First-principles data

## reduced-density amorphous InGaZnO$_4$ (ρ = 4.75 g cm⁻³), In atom (with a share of the trapped electrons; neighbours O at 2.21, 2.21, 2.24 and 2.29 Å; nearest metal In at 3.14 Å; 1.76 Å from the defect) at an O vacancy (charge 0; the missing O was bonded to 3 In; nearest metals In at 1.8 Å, In at 1.9 Å, In at 2.3 Å, Ga at 3.2 Å and Zn at 3.6 Å)
r2SCAN results
remark: a learned potential made the glass
sphere-projected s population difference for the same atom (defective minus defect-free): 0.11